Computed values

Formula; Symmetry; Case; Method; Remark; Result
Cu₂Ni₂RhCo; P3m1, trigonal; 1/1 superlattice; DFT-PBE; -; computed energy gap 0.00 eV
Y₂Te₂Se; -; 2D sheet; DFT-HSE06; -; ionization potential 6.25 eV
CoNiCu2; P4mm; -; EAM (force field); -; "Voigt–Reuss–Hill shear modulus 64.05 GPa; polycrystalline Young's modulus (Hill) 166.2 GPa; single-crystal elastic constant C11 251.9 GPa; single-crystal elastic constant C12 53.37 GPa; single-crystal elastic constant C13 111.7 GPa; single-crystal elastic constant C33 177.6 GPa"
VCsBr₃; P6₃/mmc, hexagonal; -; DFT-r2SCAN; not the ground state; formation energy from the elements -1.75 eV per atom